trigonal TaNb2CN2 (P3m1, No. 156); MACE-MPA-0 (machine-learned potential); mean atomic volume: 11.2 A^3/atom
orthorhombic NiNbO4 (Immm, No. 71), in the FeNbO4 lattice; r2SCAN; DOS near EF (about ±0.4 eV): 0.305 states/eV per atom; largest atomic spin magnetic moment: 0.935 μB
Al3PAs2 (P63mc); PET-OMat-S+D3(BJ) (machine-learned potential); formation enthalpy: -0.46 eV atom⁻¹
o-zirconium ruthenium phosphide; PBEsol; DOS near EF (about ±0.4 eV): 0.549 states/eV per atom
rhombohedral Ag2TaNbO6 (R3, No. 146); TPSS; electron band mass: 0.59 m_0
monoclinic NaSc2AuO4 (C2/m, No. 12), [100] axis strained uniaxially by -0.8%; MACE-MPA-0 (machine-learned potential); elastic strain energy: 0.499 meV per atom; σ (uniaxial, tension positive): -1.349 GPa
monoclinic Ga2AlAs2Sb (Cm, No. 8), +0.75% [001]/[010] shear strain; HSE06@PBE; calculated direct gap Eg,dir: 0.689 eV
TiYSc2O6 (R32), at 10 GPa; PBE; a-axis length: 5.477 Å; lattice parameter c: 13.43 Å; calculated density: 4.608 g/cm³; average nearest-neighbour interatomic distance: 2.001 Å; shortest Sc–X distance (X in the first shell): 2.026 Å; longest Sc–X distance (X = first-shell neighbor): 2.100 Å